According to HSE06 on r²SCAN geometries, the recoil ejection of Br from the surface of HBr-modified a-HfO2 (7.5 HBr per nm² added to the bare surface) (kick along the outward normal to the Br atom, which has no covalent bonds to the surface and lies 2.23 Å below the highest atom, 1.19 nm² cell at 0 K) (remark: not checked against measurements; it's an ion on the surface but leaves neutral, so this includes moving an electron; a learned potential made the glass) has an unrelaxed removal energy of neutral Br (all atoms fixed) of 4.98 eV.